First-principles data

Formula	Symmetry	Theory	Remark	Formation energy [eV/atom]
YAgOS	R-3m, rhombohedral	DFT-LDA	doubtful: it includes the strain energy of another functional's geometry	-2.2
BeLi2Br4	I-42m	PET-OMAD-S (machine-learned potential)	-	-1.4
Zn2Sn2AsBiSb2	C2, monoclinic	SevenNet-l3i5 (machine-learned potential)	-	-0.1
KNaTl2O2	Cm, monoclinic	MACE-MPA-0 (machine-learned potential)	-	-1.1
C4S6	P21/c	r²SCAN+D3(BJ)	-	0.2
Ba2PbSnSe3S	Pm, monoclinic	optPBE-vdW	-	-1.4
RbTlS	P3m1	DFT-LDA	-	-0.8
RhZn2Ga	P63/mmc	DFT (r2SCAN)	-	-0.4
Pb2AsI	R-3m, rhombohedral	r²SCAN+rVV10+SOC	-	-0.4
V4ZnAlC2	P-6m2, hexagonal	MS2	doubtful: it includes the strain energy of another functional's geometry	-0.4
MgHgSn2P4	I-4, tetragonal	MACE-MPA-0 (machine-learned potential)	-	-0.1
VNi	P4/mmm, tetragonal	PET-OMat-S (machine-learned potential)	-	-0.2
Sr2Si3GeO10	P-1, triclinic	PBEsol+D3	doubtful: it includes the strain energy of another functional's geometry	-2.8
Cd3Mg3Se5Te	P3m1, trigonal	hybrid DFT (HSE06)	-	-1.0
Li2Na2ZrS3Se	P1, triclinic	DFT (r2SCAN)	-	-1.4
MgPd5Al4	P4/mmm, tetragonal	r²SCAN+rVV10	-	-0.9